First-principles data

| formula | symmetry | case | method | remark | result |
|---|---|---|---|---|---|
| Ga4TeSe3 | Cm | - | r2SCAN+D3(BJ) | - | hole eff. mass (directional harmonic avg.) 0.299 m0 |
| K<sub>2</sub>Na<sub>2</sub>H<sub>4</sub>SeS<sub>3</sub> | Cm | - | DFT-PBEsol | - | hole eff. mass (directional harmonic avg.) 0.857 m0 |
| ZrS2 | Pnma | - | DFT-r2SCAN | doubtful | hole eff. mass (directional harmonic avg.) 0.646 m0 |
| 2H-WTe2 | P63/mmc | sheet, 3 layers | r2SCAN+rVV10 | - | hole eff. mass (directional harmonic avg.) 0.385 m0 |
| 1T-SnSSe | - | isolated sheet, 1 layer thick | PBE+D3 | - | hole eff. mass (directional harmonic avg.) 0.355 m0 |
| Sc<sub>2</sub>TiSiO<sub>7</sub> | Cm | - | DFT (LDA) | doubtful | hole eff. mass (directional harmonic avg.) 4.250 m0 |
| InGa2Al3As2P4 | P1 | - | DFT-r2SCAN | - | hole eff. mass (directional harmonic avg.) 0.256 m0 |
| ScIn<sub>2</sub>AlN<sub>4</sub> | Cm | - | DFT-PBEsol | doubtful | hole eff. mass (directional harmonic avg.) 1.198 m0 |
| GeHf<sub>4</sub>SnN<sub>8</sub> | Pm | - | DFT-PBE | doubtful | hole eff. mass (directional harmonic avg.) 1.371 m0 |
| Li3AgC2O6 | P1 | - | DFT-PBE | doubtful | hole eff. mass (directional harmonic avg.) 2.537 m0 |
| KH<sub>2</sub>OBr<sub>3</sub> | Pc | - | DFT-PBEsol | doubtful | hole eff. mass (directional harmonic avg.) 1.964 m0 |
| WMoSe<sub>3</sub>Te | Pmn2<sub>1</sub> | isolated sheet, 2-layer slab | rev-vdW-DF2 | doubtful | hole eff. mass (directional harmonic avg.) 2.052 m0 |
| orthorhombic GeS | - | isolated sheet, 1 layer thick | rev-vdW-DF2 | - | hole eff. mass (directional harmonic avg.) 0.328 m0 |
| In4Ga2P3As3 | Cm | - | PBEsol+D3(BJ) | doubtful: the gap is so narrow that the bands may be inverted | hole eff. mass (directional harmonic avg.) 0.060 m0 |
| Al<sub>4</sub>AsSb<sub>3</sub> | R3m | - | DFT-r2SCAN | - | hole eff. mass (directional harmonic avg.) 0.218 m0 |
| Zn<sub>2</sub>SnSiN<sub>4</sub> | Pc | - | DFT-PBE | - | hole eff. mass (directional harmonic avg.) 0.515 m0 |
| CsKAgSbCl<sub>6</sub> | F-43m | - | DFT-PBEsol | - | hole eff. mass (directional harmonic avg.) 0.412 m0 |
| Pb<sub>3</sub>STe<sub>2</sub> | I4/mmm | - | DFT-r2SCAN | - | hole eff. mass (directional harmonic avg.) 0.131 m0 |
| ScAl<sub>4</sub>InN<sub>6</sub> | Cm | - | DFT-PBE | - | hole eff. mass (directional harmonic avg.) 0.895 m0; ΔH<sub>mix</sub> relative to Sc<sub>5</sub>InN<sub>6</sub> (C2/m) and Al<sub>5</sub>InN<sub>6</sub> (C2/m) 58.83 meV/atom |
| LaOI | P4/nmm | - | optB86b-vdW | - | hole eff. mass (directional harmonic avg.) 0.650 m0 |
| LaBi3Al4O12 | Im-3m | - | DFT-r2SCAN | - | hole eff. mass (directional harmonic avg.) 1.205 m0 |
| In<sub>6</sub>TeSe<sub>2</sub>S<sub>3</sub> | Cm | - | r2SCAN+D4 | - | hole eff. mass (directional harmonic avg.) 0.299 m0; ΔH<sub>mix</sub> relative to In<sub>2</sub>SeS (R3m) and In<sub>2</sub>TeS (R3m) -1.365 meV/atom |
| In<sub>3</sub>AlGa<sub>2</sub>Se<sub>6</sub> | Cm | - | DFT (LDA) | - | hole eff. mass (directional harmonic avg.) 0.279 m0 |
| Mg<sub>2</sub>GeSiN<sub>4</sub> | Pc | - | DFT-PBE | - | hole eff. mass (directional harmonic avg.) 1.701 m0 |